Within r2SCAN+rVV10, the reaction PH3(g) → PH2* + H* (dissociative adsorption; PH2 goes to the In rest atom and H to the In adatom) at an adatom and the nearest rest atom (bare In and bare In) on clean InN(0001)-2×2 with In adatoms (1.30 nm² cell) (remark: its electronic state is in doubt) is found to have a Bader net atomic charge on the reacting P atom, transition state of 0.81 e and a Bader net atomic charge on the reacting H atom, transition state of -0.16 e.